DFT results

Within vdW-DF-cx, Mg3Au2Cu (space group Cmmm) is found to have a DOS within ~0.2 eV of E$_{F}$ of 0.270 states/eV per atom.